Calculated properties

zinc blende Si$_{0.5}$Ge$_{0.5}$, Si self-interstitial, an ordered alloy, charge -1, spin 1/2, about C1 symmetry
functional: PBEsol on HSE06 geometries
remark: the state is in doubt; probably depends on the cell's size
total spin population on the Ge atoms: 0.47 electrons
total spin population on the Si atoms: 0.53 electrons

Ga-Zn-O in the amorphous phase (Ga:Zn at. ratio 1:1), O atom (neighbours Ga at 1.83 Å (which has 3 O), Zn at 1.94 Å (4 O), Ga at 1.99 Å (5 O); 5.79 Å from the defect) at an O vacancy holding one H (charge 0; as H on metal; the missing O was bonded to 2 Ga and 1 Zn; nearest metals Zn at 1.9 Å, Ga at 1.9 Å, Ga at 2.3 Å, Zn at 3.3 Å and Ga at 3.3 Å)
functional: LAK on r2SCAN geometries
remark: not checked against measurements; a learned potential made the glass; this form is never the stable one in HSE06
oxygen-17 isotropic hyperfine coupling (HFC): -35.6 MHz
principal value of A(¹⁷O) with the smallest magnitude: -18.8 MHz
principal ¹⁷O HFCC (middle in magnitude): -19.3 MHz
largest-magnitude principal component of the oxygen-17 hyperfine interaction: -68.8 MHz

gallium nitride, vacancy–Ge defect pair (V$_{\mathrm{Ga}}$–Ge$_{\mathrm{Ga}}$), charge +1, spin 3/2, about C1 symmetry, nucleus: Ga with 4 N at 1.93 to 1.94 Å, 1.94 Å from the atom with the most spin
functional: DD-PBE0 on HSE06 geometries
remark: the ground state is unsure; the isotropic part lacks core polarization
⁶⁹Ga isotropic hyperfine coupling: -31.7 MHz
b(⁶⁹Ga) (axial hf term, A∥ = a + 2b): 1.04 MHz

a-HfO$_{2}$ (6.7 OH/nm²), full inhibitor layer of trimethylamine (bound by NMe3 → NMe3*), 1.19 nm² cell, 1.7 molecules per nm²
functional: r2SCAN+rVV10
remark: one more molecule would fit; one patch of a glass that a learned potential made; this layer may not form
absolute energy of the slab's highest occupied level (vs. vacuum): -5.06 eV
vacuum-referenced conduction band minimum (CBM) of the slab: -0.74 eV

TiO$_{2}$:Al (rutile, 2 Al_Ti + 1 V_O in 8 f.u.), lowest arrangement found, (001) film at -1% biaxial strain, space group Cm, the ideal rutile cell's axes a ≤ b
functional: PBEsol on r2SCAN+rVV10 geometries
remark: not checked against measurements
average Born effective charge of O along the a axis: -2.58 e
bb component of the Born effective charge tensor averaged over O sites: -2.58 e
average dynamical effective charge of oxygen in the c direction: -3.02 e

Al on Hf's site in a stack of monoclinic HfO2(010) between Mo(110) electrodes with 5.6 more O per nm², 5.4 Å from the electrode's outer plane at interface 1, in the monoclinic HfO2, at a site bonded to 7 O, 9.4×10¹³ per cm²
functional: hybrid DFT (HSE06)
remark: one site in one model; a hybrid's energy for a metal is a doubtful reference; not checked against measurements
E^f with the electron chemical potential at the electrode Fermi level, referred to elemental fcc Al and hcp Hf: 2.63 eV

neutral Ca atom interacting with a neutral Os atom in vacuum, lowest electronic state found, positive if the Os end is positive
functional: scalar-relativistic r2SCAN
dipole moment at a separation of 0.7 Å: -0.84 D
dipole moment at a separation of 0.8 Å: -0.52 D
dipole moment at a separation of 0.9 Å: 0.51 D
dipole moment at a separation of 1 Å: 1.07 D
dipole moment at a separation of 1.1 Å: 1.00 D
dipole moment at a separation of 1.2 Å: 0.53 D

ordered Hf$_{0.5}$Zr$_{0.5}$O$_{2}$ (Pc), vacancy–Y defect pair (V$_{\mathrm{O}}$–Y$_{\mathrm{Hf}}$), polar orthorhombic phase, Hf and Zr in alternate (001) planes, charge +1, on the O site with 2 Hf at 2.04 to 2.13 Å and 1 Zr at 2.17 Å, atom: O with 2 Zr at 2.12 to 2.24 Å, 1 Hf at 2.17 Å and 1 Y at 2.27 Å, 2.3 Å from the defect
functional: r2SCAN ΔSCF
remark: such values missed their lab check
oxygen 1s core-electron binding energy minus its value at the same site in the defect-free lattice: -0.15 eV
O 1s core-level shift with respect to the site-averaged pristine bulk value: 0.07 eV
initial-state term of ΔE$_{B}$(O 1s) (defective minus perfect crystal, same site): -0.15 eV
core-hole screening component of the oxygen 1s XPS chemical shift vs. the same crystallographic site in the defect-free crystal: 0.00 eV